Computed values

sapphire (aluminum oxide), (N_O + Cu_i) complex, charge +2, spin 1, about C1 symmetry, nucleus: O with 4 Al at 1.90 to 2.08 Å and 1 Cu at 2.01 Å, 2.01 Å from the atom with the most spin; PBEsol on HSE06 geometries; isotropic ¹⁷O hyperfine constant A_iso -9.01 MHz; anisotropic ¹⁷O hyperfine coupling constant b (A∥ = a + 2b) -5.60 MHz; ¹⁷O quadrupole coupling constant 2.06 MHz; spin density integrated over the atom's Voronoi cell 0.058 electrons
HfZrO4 [Pc], Al on Zr's site next to interstitial H, polar orthorhombic phase, Hf and Zr in alternate (001) planes, charge +1, spin 1/2, about C1 symmetry, nucleus: O with 1 H at 0.98 Å, 1 Al at 1.93 Å, 1 Hf at 2.37 Å and 1 Zr at 2.61 Å, 2.76 Å from the atom with the most spin; hybrid DFT (HSE06) (remark: a lower, rearranged state exists); isotropic ¹⁷O hyperfine constant A_iso -5.78 MHz; anisotropic ¹⁷O hyperfine coupling constant b (A∥ = a + 2b) -3.58 MHz; ¹⁷O quadrupole coupling constant -4.99 MHz; electric field gradient asymmetry parameter 0.89; spin density integrated over the atom's Voronoi cell 0.017 electrons; l = 0 projected spin population in the atom's PAW sphere 0.001 electrons
HfO2 (hafnia) [Pca21], (C_O + Sc_Hf) complex, charge 0, spin 1/2, on the O site with 3 Hf at a mean 2.10 Å, about C1 symmetry, nucleus: O with 2 Hf at 2.00 to 2.05 Å and 1 Sc at 2.31 Å, 2.86 Å from the atom with the most spin; DD-PBE0 on HSE06 geometries (remark: this charge is never the stable one; the electron may be partly the host's own); isotropic ¹⁷O hyperfine constant A_iso -8.28 MHz; anisotropic ¹⁷O hyperfine coupling constant b (A∥ = a + 2b) -3.86 MHz; ¹⁷O quadrupole coupling constant 1.05 MHz; spin density integrated over the atom's Voronoi cell 0.028 electrons
monoclinic ZrO2 [P21/c], F on O's site next to Sr on Zr's site, charge 0, spin 1/2, on the O site with 3 Zr at a mean 2.09 Å, about C1 symmetry, nucleus: O with 2 Zr at 2.05 to 2.12 Å, 1 O at 2.09 Å and 1 Sr at 2.38 Å, with the most spin; DD-PBE0 on HSE06 geometries (remark: this charge is never the stable one); isotropic ¹⁷O hyperfine constant A_iso -51.1 MHz; anisotropic ¹⁷O hyperfine coupling constant b (A∥ = a + 2b) -88.7 MHz; ¹⁷O quadrupole coupling constant -8.92 MHz; spin density integrated over the atom's Voronoi cell 0.548 electrons
α-quartz silicon dioxide, (Ga_Si + S_O) complex, charge +2, spin 1/2, about C1 symmetry, nucleus: O with 2 Si at 1.59 to 1.63 Å, 3.85 Å from the atom with the most spin; r²SCAN on HSE06 geometries (remark: in a test radical the isotropic part was over 25% off the all-electron value); isotropic ¹⁷O hyperfine constant A_iso -3.79 MHz; anisotropic ¹⁷O hyperfine coupling constant b (A∥ = a + 2b) -0.80 MHz
hafnon (hafnium orthosilicate), (Ti_Hf + H_i) complex, charge 0, spin 1/2, about C1 symmetry, nucleus: O with 1 Si at 1.61 Å, 1 Ti at 2.03 Å and 1 Hf at 2.20 Å, 2.03 Å from the atom with the most spin; hybrid DFT (HSE06); isotropic ¹⁷O hyperfine constant A_iso 5.76 MHz; anisotropic ¹⁷O hyperfine coupling constant b (A∥ = a + 2b) -2.62 MHz; ¹⁷O quadrupole coupling constant 3.17 MHz; electric field gradient asymmetry parameter 0.89; spin density integrated over the atom's Voronoi cell 0.022 electrons; l = 0 projected spin population in the atom's PAW sphere -0.001 electrons